Simulation summary

At the WC level, BCCa2Ru2 [P4mm] shows a density of states within about 0.4 eV of the Fermi level of 0.659 states/eV per atom.
At the TM level, S substituting for C in Nb2GaC MAX phase [P63/mmc] (1 in 8) shows a density of states within about 0.4 eV of the Fermi level of 0.453 states/eV per atom.
According to r2SCAN+rVV10+SOC, a Mg_In center in AuInLaZn2 [I-4m2] (1 of 5 replaced) has a density of states within about 0.4 eV of the Fermi level of 0.603 states/eV per atom.
At the LDA level, a Hf_W center in W2B (ditungsten boride) [I4/mcm] (1 of 16 replaced) shows a density of states within about 0.4 eV of the Fermi level of 0.521 states/eV per atom.
According to vdW-DF-cx, Ga substituting for Zn (site 2 of 3) in Sr2Zn4InAl3 [C222] (1 in 12) has a density of states within about 0.4 eV of the Fermi level of 0.353 states/eV per atom.
At the optB88-vdW level, Al substituting for Si in CaRh2Si2 [I4/mmm] (1 in 10) shows a density of states within about 0.4 eV of the Fermi level of 0.351 states/eV per atom.
According to HSE06, a Ca_Sr center (16-fold site) in P2Pd5Sr2 [P4/mmm] (1 of 8 replaced) has a density of states within about 0.4 eV of the Fermi level of 0.275 states/eV per atom.
According to r2SCAN, GaOZr3 [Cmcm] has a density of states within about 0.4 eV of the Fermi level of 0.519 states/eV per atom.
According to r2SCAN, a Zr_Nb center in Ge2NbSb2V [P4mm] (1 of 4 replaced) has a density of states within about 0.4 eV of the Fermi level of 0.314 states/eV per atom.
At the rVV10 level, a V_Ca[0] center in Ca2LaN2 [R-3m] (supercell of 35 atoms) shows a density of states within about 0.4 eV of the Fermi level of 0.218 states/eV per atom.
According to HSE06, a Si_Hf[0] center in HfSi2Ta2 [P4/mbm] (supercell of 40 atoms) has a density of states within about 0.4 eV of the Fermi level of 0.245 states/eV per atom.
According to r2SCAN, C3Nb3Zr [R3m] has a density of states within about 0.4 eV of the Fermi level of 0.519 states/eV per atom.